Calculated properties

When the reaction Si-H + H2S → Si-SH + H2 of one molecule with one Si-H bond in amorphous SiCN:H with a hydrogen content of 39 at.% (simulation cell Si36N22C28H54) (at one 1.49 Å bond picked as typical, with the attacked Si bonded to H at 1.49, N at 1.74, N at 1.75 and C at 1.88 Å, and the leaving H to 1 Si, with the molecule beside it, before it reacts) is calculated with r²SCAN+rVV10 (remark: the glass is a bond-switching model), the separation between the Si under attack and the departing H is 1.48 Å, the r(Si_attacked–S_molecule) is 3.67 Å, the distance between the attacking molecule's sulfur and the transferring hydrogen is 1.34 Å and the r(H···H) between the transferring and leaving atoms is 2.16 Å.